Crystal; Symmetry; Theory; Energy of formation [eV/atom]
Al3Co4Ge; Pmmm; r²SCAN; -0.4
GaGe2Na6; C2/m; r²SCAN+rVV10; 0.0
Ba3CuZn3; Imm2; r²SCAN; -0.1
Ge2Te3; C2; r²SCAN+rVV10; 0.0
In2O5Si; C2/c; PBE0; -2.1
Cu8Fe2O21P4; C2/m; r²SCAN+U; -1.6
Sc2NiGaSi5; Amm2; r²SCAN; -0.4
CuNiS2; P3m1; r²SCAN+rVV10; -0.3
Cu3GeSe4; I-42m; r²SCAN; -0.3
CuIn3Se5; P1; r²SCAN+rVV10; -0.6
Na2O3V; C2/c; r²SCAN; -2.3
AgCs3Se2; R-3c; r²SCAN+rVV10; -1.1